{"formula": "TiP-type HfAs", "sg": "#194", "xc": "PBEsol", "density of states within about 0.2 eV of the Fermi energy [states/eV per atom]": 0.270}
{"formula": "MnPt2Ni3", "sg": "#47", "case": "at 8 GPa", "xc": "PBEsol", "remark": "doubtful", "density of states within about 0.2 eV of the Fermi energy [states/eV per atom]": 1.555}
{"formula": "SmTi2AlN", "sg": "#123", "case": "at 3 GPa", "xc": "SevenNet-0 (machine-learned potential)", "mean atomic volume [A^3/atom]": 16.9}
{"formula": "Cu2GeSe3", "sg": "Cmc21", "experiment": "Cu2GeSe3 (tetragonal): density 5.63 g/cm³ (calculated from X-ray cell)", "xc": "HSE06", "lattice parameter a [Å]": 11.80, "lattice constant b [Å]": 6.843, "cell parameter along the c axis [Å]": 6.505, "crystallographic density Dx [g/cm³]": 5.520, "mean nearest-neighbour distance [Å]": 2.380, "minimum distance from Cu to its nearest neighbors [Å]": 2.420}
{"formula": "Zn2SeO", "sg": "#115", "xc": "PBEsol+U", "mean atomic volume [A^3/atom]": 15.2}
{"formula": "Cd5HgSSe5", "sg": "#156", "xc": "AM05", "reciprocal of the direction-averaged inverse hole effective mass [m₀]": 0.160}
{"formula": "TiVS2Se2", "sg": "#164", "xc": "rVV10", "bulk modulus B0 [GPa]": 40}
{"formula": "Ti4CdSiC2", "sg": "#187", "xc": "PET-OMAD-S (machine-learned potential)", "lowest zone-center optical phonon frequency (negative if imaginary) [cm⁻¹]": 70.57}
{"formula": "Cu3AsSe4", "sg": "Amm2", "xc": "TM", "remark": "doubtful: it includes the strain energy of another functional's geometry", "energy relative to the ordered I-42m structure [meV/atom]": 52.18}
{"formula": "Ag3Pd3Sn2", "sg": "#160", "xc": "PBEsol", "mean atomic volume [A^3/atom]": 16.7}
{"formula": "GaAl2N2As", "sg": "#156", "case": "+1.5% biaxial strain in the (10-10) plane, other dimensions held", "xc": "PBEsol", "density of states within about 0.4 eV of the Fermi energy [states/eV per atom]": 0.154, "total energy per atom referenced to zero strain [meV/atom]": 5.607, "average in-plane stress (tensile positive) [GPa]": 4.273}
{"formula": "Cs2SeCl2Br4", "sg": "#139", "xc": "MS2", "calculated direct gap Eg,dir [eV]": 2.639}